DFT results

Task: estimate the r2SCAN-D4//ωB97X-D3(BJ) result for the gas-phase dissociation Hthd → (CH3)3CC(OH)CHCO + tBu (parent molecule: 2,2,6,6-tetramethyl-3,5-heptanedione (enol)) (remark: not checked against measurements).
Answer: bond dissociation energy at 0 K 3.23 eV